With DFT-PBEsol, we obtain for In2Se [P-3m1] a density of states N(E) averaged over approximately E_F ± 0.2 eV of 0.311 states/eV per atom and a mean magnitude of the group velocity on the Fermi surface of 9.125 10⁵ m/s. Calculations on HfTa2S5Se [P3m1] with DFT (LDA) yield a density of states N(E) averaged over approximately E_F ± 0.2 eV of 0.443 states/eV per atom. Calculations on SrInGe [C2/m] with DFT-PBEsol yield a density of states N(E) averaged over approximately E_F ± 0.2 eV of 0.266 states/eV per atom, a G_H of 23.80 GPa, a Hill-averaged Young's modulus of 60.47 GPa, an unscreened plasma energy averaged over polarisation directions of 3.258 eV, an orientation-averaged ρλ product of 32.88 10⁻¹⁶ Ω m² and a ν_VRH of 0.271. With HSEsol, we obtain for ZrNiCuIn [F-43m, cubic] a density of states N(E) averaged over approximately E_F ± 0.2 eV of 0.279 states/eV per atom, a mean magnitude of the group velocity on the Fermi surface of 5.405 10⁵ m/s, a G_H of 65.58 GPa, a Hill-averaged Young's modulus of 171.7 GPa, an elastic stiffness coefficient c11 of 206.7 GPa and an elastic stiffness coefficient c12 of 121.2 GPa. Calculations on LaSc2Ni [P4/mmm, tetragonal] with DFT-r2SCAN yield a density of states N(E) averaged over approximately E_F ± 0.2 eV of 1.067 states/eV per atom, a mean magnitude of the group velocity on the Fermi surface of 3.332 10⁵ m/s, an unscreened plasma energy averaged over polarisation directions of 4.541 eV, a free-carrier plasma energy in the ab plane of 5.146 eV, an intraband plasma energy for polarisation parallel to the c axis of 2.984 eV and an orientation-averaged ρλ product of 10.11 10⁻¹⁶ Ω m². With DFT-r2SCAN, we obtain for AgGeBi [P3m1, trigonal] (on the lattice of AuGeBi) a density of states N(E) averaged over approximately E_F ± 0.2 eV of 0.396 states/eV per atom and a mean magnitude of the group velocity on the Fermi surface of 9.296 10⁵ m/s. With DFT-HSE06, we obtain for SmOsGe3 [I4mm, tetragonal] (on the lattice of LaOsGe3) a density of states N(E) averaged over approximately E_F ± 0.2 eV of 0.379 states/eV per atom, a spin polarization ratio near the Fermi energy of 12.36 % and a maximum site-projected spin moment of 5.522 μ_B. With DFT-PBEsol, we obtain for In3AsS2 [Immm] (on the lattice of Sc3AsS2) a density of states N(E) averaged over approximately E_F ± 0.2 eV of 0.244 states/eV per atom.